Simulation summary

* [Y(HSO4)(H2O)8]²⁺ complex in water, tricapped trigonal prismatic, singlet, ligand bound by 1 sulfuryl O, protonated at sulfuryl O; ligand, in any protonation state: sulfate: ωB97M-V/SMD//B3LYP-D4 with no outer waters highest occupied MO energy -10.852 eV, lowest virtual orbital energy ε_L (possibly a diffuse state) 0.294 eV, continuum solvation free energy ΔG_solv -1094.8 kJ/mol, μ (center-of-mass origin) 29.52 D
* Ru(0001) with 0.25 ML of O in hcp hollows, (2×2), band of the antisymmetric C-H stretch of CH3 bonded to N (the 2nd highest in wavenumber of 3 such; 2 modes per cell) at the reacting site after the step Hf(NMe2)4 → Hf(NMe2)3* + NMe2*, lateral cell size 1.0 nm²: PBEsol (remark: the product may have lower forms) avg. bond length (stretching bonds) 1.111 Å
* gaseous Sn(NMe2)4, name: tetrakis(dimethylamido)tin (TDMASn): binary-encounter-Bethe (BEB) theory on G0W0 levels//ωB97X-D3(BJ) (remark: not checked against measurements) total ionization cross section at an incident electron energy of 50 eV 37.2 Å², total ionization cross section at an incident electron energy of 70 eV 39.1 Å², total ionization cross section at an incident electron energy of 100 eV 37.8 Å², total ionization cross section at an incident electron energy of 200 eV 29.7 Å², total ionization cross section at an incident electron energy of 500 eV 17.3 Å², total ionization cross section at an incident electron energy of 1000 eV 10.4 Å²
* a-SiO2 with F (reconstructed), one impact of a neutral 25 eV Xe atom, vertical incidence, aimed 0.1 Å from the highest Si, line passing 0.89 Å from an F at z = +0.8 Å and 0.10 Å from an Si at z = −0.4 Å (z up from the top), slab 0 K, depth below the host's top atom, negative above: r²SCAN molecular dynamics (remark: the total energy wasn't well conserved; one trajectory, not a mean; a learned potential made the glass) instantaneous projectile kinetic energy (t = 1.3 fs) 25.01 eV, instantaneous projectile kinetic energy (t = 11.6 fs) 24.92 eV, instantaneous projectile kinetic energy (t = 22.4 fs) 24.07 eV, instantaneous projectile kinetic energy (t = 33.6 fs) 20.06 eV, instantaneous projectile kinetic energy (t = 46.3 fs) 14.46 eV, instantaneous projectile kinetic energy (t = 62.8 fs) 6.74 eV
* monoclinic HfO2 [P21/c], S on O's site next to Sc on Hf's site, charge 0, spin 1/2, on the O site with 3 Hf at a mean 2.08 Å, about C1 symmetry, nucleus: S with 2 O at 2.35 to 2.62 Å, 1 Sc at 2.41 Å and 3 Hf at 2.44 to 2.85 Å, part of the defect and with the most spin: PBEsol on HSE06 geometries (remark: this charge is never the stable one) quadrupole coupling constant (QCC) eQV_zz/h for sulfur-33 -29.8 MHz, net unpaired spin inside the atomic Voronoi polyhedron 0.488 electrons
* O vacancy with added Cl near the interface of orthorhombic HfO2(100) on amorphous SiO2, 0.3 Å from interface 1, on the orthorhombic HfO2 side: r²SCAN (remark: one site in one model; a metastable level in HSE06; the passivant doesn't stay bonded at the defect; includes a wider rearrangement of the stack; its depth differs with its charge; the same calculation in HSE06 missed its lab check) (+3/+2) charge transition level above the VBM of orthorhombic HfO2 1.25 eV
* otherwise H-covered Si0.5Ge0.5(001)-2×1, band of the umbrella of GeH3 bonded to Si (2 modes per cell) at the reacting site after the step Ge2H6(g) → GeH3* + GeH3* (at the two atoms of one dimer (bare Si and bare Si)), 2.5 nm² cell: r²SCAN+rVV10 (remark: the product may have lower forms) position of the band's lowest-lying mode in the harmonic approximation 765 cm^-1, maximum harmonic wavenumber among the band's modes 781 cm^-1, ν̃_harm (E ⊥ surface) 781 cm^-1, harmonic IR band position for light polarized parallel to the surface 765 cm^-1
* alpha-aluminium oxide, substitutional carbon impurity at the oxygen site adjacent to a substitutional germanium impurity at the aluminum site (CO–GeAl), ground-state configuration in each charge state: HSE06 (remark: not checked against measurements) variation in defect formation energy with Fermi level at the top of the valence band, charge state -1, isotropic volume change of -1.5% 220 meV, variation in defect formation energy with Fermi level at the top of the valence band, charge state -1, isotropic volume change of +1.5% -217 meV, change in defect formation energy at -2% biaxial strain in the (001) plane for charge state -1, with the Fermi level at the VBM 460 meV, change in defect formation energy at +2% biaxial strain in the (001) plane for charge state -1, with the Fermi level at the VBM -654 meV, E_form(ε = -1%) − E_form(ε = 0), uniaxial σ ∥ [100], q = -1, E_F = E_V, lowest-energy orientation 61 meV, E_form(ε = +1%) − E_form(ε = 0), uniaxial σ ∥ [100], q = -1, E_F = E_V, lowest-energy orientation -140 meV
* clean (0001) face of hexagonal-phase La2O3, reaction La(acnac)2* + Hacnac(g) → La(acnac)3* + H* (on O) (acnac = 4-iminopent-2-en-2-olate) at a top La atom (originally bonded to 6 O), lateral cell area of 1.20 nm²: rev-vdW-DF2//r²SCAN+rVV10 (remark: not checked against measurements; a state may be metastable; crowded by its periodic images) reaction energy of the ligand's uptake -1.10 eV
* wurtzite GaN [P63mc], Ge on Ga's site next to Li on Ga's site, net spin 1 μB at charge 0 and 0 μB at charge -1: HISS + one-dimensional multiphonon theory with HSE06 coupling (remark: from an extrapolated curve; such values missed their lab check badly, and real capture can be far faster) direct MPE hole capture cross section at 300 K (initial charge -1) 1.1e-14 cm²
* O diffusion along the Σ5(310)[001] symmetric tilt GB in bcc Ta: PBEsol (remark: the same calculation in r2SCAN missed its lab check) relative energy of substitutional O, referenced to the most stable O state there 0.64 eV, excess energy of O on an interstitial site over the most favorable O configuration there 0.00 eV
* gaseous Y(SH), name: (sulfanyl)yttrium: binary-encounter-Bethe (BEB) theory on G0W0 levels//ωB97X-D3(BJ) (remark: not checked against measurements) maximum total EI cross section 11.4 Å², peak position of the electron-impact ionization cross section 48 eV